With r²SCAN ΔSCF, we obtain for an O atom (bonded to 1 Nb at 1.80 Å and 1 Ru at 2.05 Å with an angle of 98°; bonded to the added Nb; 2.1 Å into the amorphous SiO2 from the electrode's outer plane) at Nb on Si's site (2.5 Å into the amorphous SiO2 from the electrode's outer plane) in a stack of amorphous SiO2 between Ru(0001) electrodes with 1.1 more O per nm² (remark: atoms' shifts narrowly missed their lab check; one small model of the interface) an O 1s binding energy shift with respect to the same atom without the defect of 0.46 eV.
With r²SCAN ΔSCF, we obtain for an O atom (bonded to 1 Al at 1.82 Å, 1 Hf at 2.05 Å and 1 W at 2.12 Å; bonded to the added Al; 1.3 Å outside the electrode's outer plane) at Al on W's site (in the electrode's outer plane) in a stack of a-HfO$_{2}$ between two W(110) contacts (6.2 extra O/nm²) (remark: atoms' shifts narrowly missed their lab check; one small model of the interface; the stack has a lower, rebuilt form; the shift's zero is unsure by a few tenths of an eV) an O 1s BE shift (reference: mean peak position in defect-free amorphous HfO$_{2}$, 3–5.5 Å from the metal) of -0.66 eV.
Calculations on an O atom (in C3H7O; bonded to C, and to Si of the surface) of reacted AlMe2(OiPr) (split into Al (on N), 2 × CH3 (on Si) and C3H7O (on Si)) on bare (0001) β-Si$_{3}$N$_{4}$ (at a coverage of 0.67/nm²) with PBEsol ΔSCF on r²SCAN+rVV10 geometries (remark: not checked against measurements; the surface is metastable, as it has a lower form; other products may be lower) yield an O 1s core-level shift (CLS) referenced to the O with bonded neighbors C and Al in the free Me2Al(OiPr) molecule of 0.63 eV.
With HSE06 ΔSCF, we obtain for an O atom (bonded to 1 Si at 1.66 Å and 2 Hf at 2.01 to 2.36 Å; 5.2 Å from the defect's centre; 1.1 Å into the amorphous HfO2 from the interface) at an O vacancy with added H (charge +3; 0.9 Å into the amorphous HfO2 from the interface) in a stack of amorphous HfO$_{2}$ film on amorphous SiO$_{2}$ (remark: atoms' shifts narrowly missed their lab check; one small model of the interface; includes a wider rearrangement of the stack; atoms move off their sites; the passivant doesn't stay bonded at the defect) an O 1s binding energy shift with respect to the same atom without the defect of 1.30 eV.
Calculations on an O atom (neighbours Zn at 1.95 Å (which has 4 O), Ga at 2.02 Å (4 O), Zn at 2.05 Å (4 O), Zn at 2.12 Å (4 O); 3.97 Å from the defect) at an O vacancy (charge +2; the missing O was bonded to 3 Ga; nearest metals Ga at 2.5 Å, Ga at 3.3 Å, Zn at 3.3 Å, Zn at 3.4 Å and Ga at 3.5 Å) in amorphous gallium-zinc oxide (2:1 Ga:Zn) with HSE06 ΔSCF on r²SCAN geometries (remark: not checked against measurements; a learned potential made the glass; includes a lasting rearrangement of the glass; without the cell's charged background, about 0.2 eV higher per unit of positive charge) yield an O 1s core-level binding energy shift relative to the O average in the defect-free film of 0.15 eV.
With HSE06 ΔSCF on r²SCAN+rVV10 geometries, we obtain for a surface O atom (bonded to H and 2 La, and to Hf of the adsorbate; 0.1 Å above the adsorbate-free surface's top heavy atom) beside intact adsorbed HfCl4 on hydroxylated h-La$_{2}$O$_{3}$(0001) with 10.0 OH nm⁻² (at a coverage of 0.83/nm²) (remark: its lab check passed, but had no case like this; one of several forms of this termination; the surface is metastable, as it has a lower form; the substrate's O line converged slowly; a bond of the surface opens; a little less sure, as it converged slowly) a binding energy offset of the oxygen 1s photoemission peak from the substrate's own peak of 3.05 eV.
Calculations on an O atom (bonded to 2 Si at 1.69 to 1.73 Å, 1 Zr at 2.47 Å and 1 Hf at 2.82 Å; 2.5 Å from the defect's centre; 0.3 Å into the amorphous SiO2 from the interface) at an O vacancy (charge +2; 0.4 Å into the orthorhombic Hf0.5Zr0.5O2 from the interface) in a stack of layer of (100)-oriented o-Hf$_{0.5}$Zr$_{0.5}$O$_{2}$ with an amorphous SiO$_{2}$ underlayer with r²SCAN ΔSCF on HSE06 geometries (remark: atoms' shifts narrowly missed their lab check; one small model of the interface; the alloy is an ordered stand-in; includes this model's interface dipole) yield an O 1s core-level shift from the average line within undefected orthorhombic-phase Hf$_{0.5}$Zr$_{0.5}$O$_{2}$ of 2.90 eV.
With HSE06 ΔSCF on r²SCAN geometries, we obtain for an O atom (neighbours Zn at 1.98 Å (which has 4 O), In at 2.09 Å (5 O), In at 2.15 Å (5 O), In at 2.43 Å (5 O); 2.58 Å from the defect) at interstitial H (charge -1; as H on metal; nearest metals Zn at 1.8 Å, In at 1.8 Å, In at 2.7 Å, Zn at 3.3 Å and Zn at 3.3 Å) in non-crystalline In–Ga–Zn oxide with [In]:[Ga]:[Zn] = 3:2:1 (remark: not checked against measurements; a learned potential made the glass; usually not the lowest form at this charge; without the cell's charged background, about 0.2 eV higher per unit of positive charge) an O 1s core-level binding energy shift relative to the O average in the defect-free film of -0.19 eV.
With PBEsol ΔSCF on HSE06 geometries, we obtain for an O atom (bonded to 1 B at 1.35 Å and 1 Si at 1.60 Å with an angle of 151°; bonded to the added B; 4.2 Å into the amorphous SiO2 from the interface) at a Si dangling bond (backed by three O) with B in place of the Si (charge 0; 4.1 Å into the amorphous SiO2 from the interface) in a stack of SiO$_{2}$ on (110) silicon (remark: atoms' shifts narrowly missed their lab check; one small model of the interface) an O 1s binding energy shift with respect to the same atom without the defect of 0.24 eV, a contribution of initial-state effects to the oxygen 1s XPS shift compared with the same atom without the defect of 0.15 eV and an O 1s ΔBE, final-state part (with defect minus without, same atom) of 0.09 eV.
With HSE06 ΔSCF on HSE06+D3(BJ) geometries, we obtain for an O atom (bonded to 1 O at 1.44 Å and 3 Hf at 2.30 to 2.32 Å; 1.4 Å from the defect's centre; 3.2 Å into the amorphous HfO2 from the interface) at an O dangling bond (backed by one Hf) (charge +1; 2.5 Å into the amorphous HfO2 from the interface) in a stack of amorphous HfO2 on monolayer WS2 (remark: atoms' shifts narrowly missed their lab check; one small model of the interface; atoms move off their sites) an O 1s binding energy shift with respect to the same atom without the defect of 3.12 eV.
With LAK ΔSCF on r²SCAN geometries, we obtain for an O atom (neighbours Ga at 1.82 Å (which has 4 O), Ga at 1.86 Å (4 O), Ga at 2.03 Å (4 O); 2.49 Å from the defect) at an O vacancy holding two H (charge 0; as two H on metals; the missing O was bonded to 1 In, 2 Ga and 1 Zn; nearest metals Ga at 2.0 Å, Ga at 2.2 Å, In at 2.3 Å, Zn at 2.8 Å and Ga at 3.4 Å) in non-crystalline In–Ga–Zn oxide with [In]:[Ga]:[Zn] = 2:3:1 (remark: not checked against measurements; a learned potential made the glass) an O 1s core-level binding energy shift relative to the O average in the defect-free film of 0.33 eV.
With LAK ΔSCF on r²SCAN geometries, we obtain for an O atom (of a hydroxyl; neighbours Ga at 1.89 Å (which has 4 O), Ga at 1.99 Å (5 O); H at 0.980 Å; 0.98 Å from the defect) at interstitial H (charge -1; as a hydroxyl; nearest metals Ga at 2.4 Å, Ga at 2.4 Å, In at 2.8 Å, Ga at 2.9 Å and Ga at 3.0 Å) in amorphous In-Ga-Zn oxide (In:Ga:Zn = 1:2:1) (remark: a learned potential made the glass; it may ionize in a larger cell; metals trap two of the electrons, and in HSE06 such forms are almost never as stable as charge +1; includes a lasting rearrangement of the glass; without the cell's charged background, about 0.2 eV higher per unit of positive charge) an O 1s core-level binding energy shift relative to the O average in the defect-free film of 2.26 eV.
Calculations on an O atom (neighbours Ga at 1.86 Å (which has 4 O), Ga at 1.92 Å (3 O), Ga at 1.92 Å (5 O); 3.08 Å from the defect) at an O vacancy holding one H (charge -1; as H on metal; the missing O was bonded to 3 Ga; nearest metals Ga at 1.5 Å, Ga at 1.8 Å, Ga at 2.2 Å, Ga at 3.3 Å and Ga at 3.4 Å) in non-crystalline Ga$_{2}$O$_{3}$ with HSE06 ΔSCF on r²SCAN geometries (remark: not checked against measurements; a learned potential made the glass; metals trap two of the electrons; without the cell's charged background, about 0.2 eV higher per unit of positive charge) yield an O 1s core-level binding energy shift relative to the O average in the defect-free film of -0.28 eV.
With PBEsol ΔSCF on r²SCAN geometries, we obtain for Al on Hf's site next to interstitial Cu in monoclinic HfO2 (space group P21/c) (charge +2, atom: O with 1 Cu at 1.81 Å, 1 Al at 2.19 Å and 2 Hf at 2.26 to 2.28 Å, 1.8 Å from the defect) (remark: such values missed their lab check; less sure, as charge may have moved towards the hole) an oxygen 1s core-electron binding energy minus its value at the same site in the defect-free lattice of 0.92 eV and an O 1s core-level shift with respect to the site-averaged pristine bulk value of 0.68 eV.
With HSE06 ΔSCF, we obtain for an O atom (bonded to 1 Al at 1.80 Å and 2 In at 2.08 to 2.14 Å; 2.9 Å from the defect's centre; 0.1 Å into the amorphous Al2O3 from the interface) at an O vacancy with added Cl (charge +1; 2.5 Å into the bixbyite In2O3 from the interface) in a stack of amorphous Al$_{2}$O$_{3}$ on cubic bixbyite In$_{2}$O$_{3}$(001) (remark: atoms' shifts narrowly missed their lab check; one small model of the interface; includes a wider rearrangement of the stack) an O 1s binding energy shift with respect to the same atom without the defect of -0.31 eV.
With HSE06 ΔSCF on r²SCAN geometries, we obtain for an O atom (neighbours In at 2.01 Å (which has 5 O), In at 2.05 Å (5 O), In at 2.09 Å (5 O); 2.54 Å from the defect) at an O vacancy with one H 2.9 Å away (charge -1; as H on metal; the missing O was bonded to 2 In, 1 Ga and 1 Zn; the metals nearest to the vacant site are In at 1.4 Å, Ga at 1.7 Å, In at 2.5 Å, Zn at 2.5 Å and In at 3.6 Å) in amorphous In-Ga-Zn oxide (In:Ga:Zn = 3:1:1) (remark: not checked against measurements; a learned potential made the glass; metals trap two of the electrons, and in HSE06 such forms are almost never as stable as charge +1; without the cell's charged background, about 0.2 eV higher per unit of positive charge) an O 1s core-level binding energy shift relative to the O average in the defect-free film of -0.63 eV.